At the r2SCAN level, Ti6RhIr in Cmmm shows an elastic constant C44 of 78.0 GPa, an elastic constant C55 of 67.5 GPa and an elastic constant C66 of 68.0 GPa. According to r2SCAN, Ti2CoRhBi2 in Pm has an elastic constant C11 of 202 GPa, an elastic constant C12 of 101 GPa, an elastic constant C13 of 105 GPa, an elastic constant C22 of 200 GPa, an elastic constant C23 of 105 GPa and an elastic constant C33 of 198 GPa. According to r2SCAN, CoHf₂P in P2₁/m has an elastic constant C46 of 6.2 GPa. At the r2SCAN level, Ga₃Fe₇ in C2/m shows an elastic constant C11 of 196 GPa, an elastic constant C12 of 157 GPa, an elastic constant C13 of 95.0 GPa, an elastic constant C22 of 175 GPa, an elastic constant C23 of 148 GPa and an elastic constant C33 of 218 GPa. According to r2SCAN, Ga₈MnSc₂ in P4/mmm has an elastic constant C11 of 157 GPa, an elastic constant C12 of 28.4 GPa, an elastic constant C13 of 57.8 GPa, an elastic constant C33 of 142 GPa, an elastic constant C44 of 46.9 GPa and an elastic constant C66 of 45.1 GPa. At the r2SCAN level, SnCuSc in P6₃mc shows an elastic constant C11 of 185 GPa, an elastic constant C12 of 72.3 GPa, an elastic constant C13 of 46.0 GPa, an elastic constant C33 of 146 GPa and an elastic constant C44 of 69.0 GPa. According to r2SCAN+U, ZnCrF6 in R-3 has an elastic constant C15 of -4.0 GPa. According to r2SCAN, Cu₁₁Y₆O₂₄ in P-1 has an elastic constant C45 of 7.5 GPa, an elastic constant C46 of 1.4 GPa and an elastic constant C56 of -11.1 GPa. According to r2SCAN+rVV10, SnLa₄Te₂Se in P2/m has an elastic constant C46 of 22.7 GPa. According to r2SCAN, In₂Cu₃Pt₃ in Pmmm has an elastic constant C11 of 243 GPa, an elastic constant C12 of 143 GPa, an elastic constant C13 of 146 GPa, an elastic constant C22 of 221 GPa, an elastic constant C23 of 142 GPa and an elastic constant C33 of 234 GPa. According to r2SCAN+rVV10, CsBaNbS4 in P21/m has an elastic constant C11 of 21.0 GPa, an elastic constant C12 of 8.1 GPa, an elastic constant C13 of 13.2 GPa, an elastic constant C22 of 41.2 GPa, an elastic constant C23 of 9.7 GPa and an elastic constant C33 of 33.2 GPa. According to r2SCAN+rVV10, In₃ZnAsSe₄ in P1 has an elastic constant C24 of 8.2 GPa, an elastic constant C25 of -0.6 GPa, an elastic constant C26 of -0.3 GPa, an elastic constant C34 of -7.3 GPa, an elastic constant C35 of 0.4 GPa and an elastic constant C36 of 0.0 GPa. According to r2SCAN, Y₆GeSe₂S₃ in C2/m has an elastic constant C11 of 151 GPa, an elastic constant C12 of 44.6 GPa, an elastic constant C13 of 61.2 GPa, an elastic constant C22 of 150 GPa, an elastic constant C23 of 62.0 GPa and an elastic constant C33 of 138 GPa. At the r2SCAN+rVV10 level, C₁₅H₉BF₂O₃ in P-1 shows an elastic constant C44 of 9.8 GPa, an elastic constant C55 of 6.8 GPa, an elastic constant C66 of 5.4 GPa, an elastic constant C14 of -0.3 GPa, an elastic constant C15 of 1.0 GPa and an elastic constant C16 of -1.1 GPa. At the r2SCAN level, MgAlSi in Pnma shows an elastic constant C44 of 30.4 GPa, an elastic constant C55 of 48.4 GPa and an elastic constant C66 of 45.4 GPa. At the r2SCAN level, RuMnLaC₂ in I-4m2 shows an elastic constant C11 of 255 GPa, an elastic constant C12 of 112 GPa, an elastic constant C13 of 90.9 GPa, an elastic constant C33 of 229 GPa, an elastic constant C44 of 35.2 GPa and an elastic constant C66 of 135 GPa. At the r2SCAN+rVV10 level, EuBrCl in Pnma shows an elastic constant C11 of 66.7 GPa, an elastic constant C12 of 32.2 GPa, an elastic constant C13 of 27.2 GPa, an elastic constant C22 of 58.3 GPa, an elastic constant C23 of 36.2 GPa and an elastic constant C33 of 74.1 GPa. According to r2SCAN+rVV10, IrBiF₈ in P2₁/m has an elastic constant C11 of 53.1 GPa, an elastic constant C12 of 18.4 GPa, an elastic constant C13 of 34.4 GPa, an elastic constant C22 of 48.9 GPa, an elastic constant C23 of 24.5 GPa and an elastic constant C33 of 71.4 GPa. According to r2SCAN, IrRuTe₄ in P2/m has an elastic constant C44 of 47.4 GPa, an elastic constant C55 of 78.6 GPa, an elastic constant C66 of 46.9 GPa, an elastic constant C15 of 4.8 GPa, an elastic constant C25 of -0.3 GPa and an elastic constant C35 of -1.1 GPa. At the r2SCAN+rVV10 level, GaBiY₂S₆ in P2₁/m shows an elastic constant C11 of 61.0 GPa, an elastic constant C12 of 14.5 GPa, an elastic constant C13 of 15.4 GPa, an elastic constant C22 of 106 GPa, an elastic constant C23 of 23.8 GPa and an elastic constant C33 of 65.9 GPa. According to r2SCAN+rVV10, C40H24N2Ni2O10 in P-1 has an elastic constant C24 of 1.4 GPa, an elastic constant C25 of 0.7 GPa, an elastic constant C26 of 2.6 GPa, an elastic constant C34 of 9.5 GPa, an elastic constant C35 of -18.7 GPa and an elastic constant C36 of -4.4 GPa. According to r2SCAN+U+rVV10, MgNiCo5O12 in P1 has an elastic constant C11 of 363 GPa, an elastic constant C12 of 105 GPa, an elastic constant C13 of 29.8 GPa, an elastic constant C22 of 364 GPa, an elastic constant C23 of 29.6 GPa and an elastic constant C33 of 84.6 GPa. According to r2SCAN, Ga₃CuTi₅ in P6₃/mcm has an elastic constant C11 of 250 GPa, an elastic constant C12 of 93.3 GPa, an elastic constant C13 of 46.0 GPa, an elastic constant C33 of 251 GPa and an elastic constant C44 of 63.7 GPa. At the r2SCAN+U level, BaLa4Cr4TiO15 in Cmmm shows an elastic constant C11 of 347 GPa, an elastic constant C12 of 132 GPa, an elastic constant C13 of 103 GPa, an elastic constant C22 of 354 GPa, an elastic constant C23 of 102 GPa and an elastic constant C33 of 370 GPa.